Simulation summary

formula  space group  system  theory  polycrystalline shear wave velocity [km/s]  θ_D from elastic constants [K]
Sc2S2Te  Immm  -  GGA-PBEsol  2.884  329.8
B3AlSb3As  Pmm2  -  GGA-PBEsol  3.384  416.4
AlCoNi2C  P4/mmm  -  GGA-PBEsol  3.528  542.4
Ni3Pd2PtMn4  P4mm  -  r2SCAN meta-GGA  2.584  361.9
AgCs3Ge4  Pmmn  -  GGA-PBEsol  1.372  138.7
GaZnLa  Ima2  -  GGA-PBEsol  2.460  291.0
Al3CoNi2  P3m1  -  GGA-PBEsol  3.436  493.2
PtCr2WC  P4/mmm  -  r2SCAN meta-GGA  3.292  466.1
Al2Ga2As3Sb  P3m1  -  HISS  3.124  357.9
ZnSiPBi  Cc  -  r2SCAN meta-GGA  2.601  298.5
CaMnF6  P312  -  GGA-PBEsol  2.446  341.8
MgAgAlSe3  Cm  -  GGA-PBEsol  1.861  214.2
RuGa  Immm  -  GGA-PBEsol  2.702  374.4
Cd2Hg2S2TeSe  Cm  Cm order  Stillinger-Weber (force field)  1.905  209.7
AlInPAs  P3m1  -  r2SCAN meta-GGA  2.971  340.4
ScPS2Se2  P1  -  HSE06 hybrid DFT  2.081  234.1